Simulation summary

We ran GGA-PBEsol on the (001) surface of ZnSb2 (P21/c) (12.9 Å film) and found that its surface energy per unit area is 0.50 J m⁻².
We ran PET-OMAD-S (machine-learned potential) on the (100) surface of Y2HfGa2 (P4/mbm) (7.3 Å film) and found that its surface energy per unit area is 1.48 J m⁻².
When the (11-20) surface of PdAg (P-6m2) (4.2 Å film) is calculated with PET-MAD-S 1.6 (machine-learned potential), the surface energy per unit area is 1.44 J m⁻².
We ran PET-OMat-S (machine-learned potential) on Rb₂RhCo₂S₄(110) (Fmmm, no. 69) (4.9 Å slab) and found that its surface energy per unit area is 0.62 J m⁻².
When the (11-20) surface of Mg2Zn3Se2Te3 (R3m) (4.3 Å film) is calculated with r2SCAN+D3(BJ)-ATM (remark: doubtful: it includes the strain energy of another functional's geometry), the surface energy per unit area is 0.37 J m⁻².
When BaSrSeTe(112̄0) (R3m, no. 160) (9.3 Å slab) is calculated with GGA-PBEsol, the surface energy per unit area is 0.61 J m⁻².
When Au₈In(100) (C2/m, no. 12) (8.6 Å slab) is calculated with HSE06 hybrid DFT (remark: doubtful: it includes the strain energy of another functional's geometry), the surface energy per unit area is 0.94 J m⁻².
When TiTaMo₄(100) (Cmmm, no. 65) (4.4 Å slab) is calculated with PET-OMAD-S (machine-learned potential), the surface energy per unit area is 2.71 J m⁻².
When the (100) surface of MnGe2 (I4/mcm) (11.7 Å film) is calculated with DFT-LDA (remark: doubtful: it includes the strain energy of another functional's geometry), the surface energy per unit area is 2.24 J m⁻².
When LaIr₄Ge₆(001) (I4̄2m, no. 121) (4.5 Å slab) is calculated with HSE06 hybrid DFT (remark: doubtful: it includes the strain energy of another functional's geometry), the surface energy per unit area is 1.38 J m⁻².
When the (001) surface of Ti2BN (Cmcm) (9.0 Å film) is calculated with r2SCAN meta-GGA, the surface energy per unit area is 2.95 J m⁻².
We ran PBEsol+U on the (110) surface of NpO2 (Fm-3m) (7.5 Å film) (remark: doubtful: it includes the strain energy of another functional's geometry) and found that its surface energy per unit area is 1.33 J m⁻².
When the (110) surface of Sr4CaTe5 (I4/mmm) (13.1 Å film) is calculated with N12 (remark: doubtful: it includes the strain energy of another functional's geometry), the surface energy per unit area is 0.25 J m⁻².
When UPb₂TeO₈(001) (P2₁/c, no. 14) (7.9 Å slab) is calculated with r2SCAN+rVV10, the surface energy per unit area is 0.82 J m⁻².
When RbLi₂F₃(100) (I4/mmm, no. 139) (7.7 Å slab) is calculated with HSE06 hybrid DFT, the surface energy per unit area is 0.38 J m⁻².
When the (010) surface of Zr2ZnAl (Amm2) (6.7 Å film) is calculated with HSE06 hybrid DFT (remark: doubtful: it includes the strain energy of another functional's geometry), the surface energy per unit area is 1.79 J m⁻².